Calculated properties

Within transition-state theory on HSE06-D3(BJ)//r2SCAN+rVV10, the reaction O-SiMe3* + HfCl4 → O-HfCl3* + SiMe3Cl (inhibitor's displacement; following O-H* + SiMe3(NMe2) → O-SiMe3* + HNMe2; the grafted Si is bonded to one O of the surface) on α-cristobalite SiO2(101) with 4.9 single silanols per nm² (1.63 nm² cell) (remark: not checked against measurements) is found to have a base-10 logarithm of the per-site rate (s⁻¹, per free site) of barrier crossing from the gas at 1 Torr and 200 °C of -11.2, a base-10 logarithm of the per-site rate (s⁻¹, per free site) of barrier crossing from the gas at 1 Torr and 300 °C of -9.3, a base-10 logarithm of the per-site rate (s⁻¹, per free site) of barrier crossing from the gas at 1 Torr and 400 °C of -8.0, a log10 of the rate constant in s⁻¹ from the adsorbed state at 100 °C of -16.8, a log10 of the rate constant in s⁻¹ from the adsorbed state at 200 °C of -10.8 and a log10 of the rate constant in s⁻¹ from the adsorbed state at 300 °C of -6.9.

Within LAK ΔSCF on r2SCAN geometries, an O atom (neighbours Ga at 1.82 Å (which has 4 O), Zn at 1.95 Å (4 O), Ga at 1.96 Å (3 O); 3.04 Å from the defect) at an O vacancy (charge 0; the missing O was bonded to 1 In and 2 Ga; nearest metals Ga at 1.5 Å, In at 1.7 Å, Ga at 2.5 Å, Zn at 3.3 Å and In at 3.4 Å) in low-density a-InGaZnO4 model with ρ = 5.53 g·cm⁻³ (remark: not checked against measurements; a learned potential made the glass) is found to have an O 1s core-level binding energy shift relative to the O average in the defect-free film of -0.16 eV.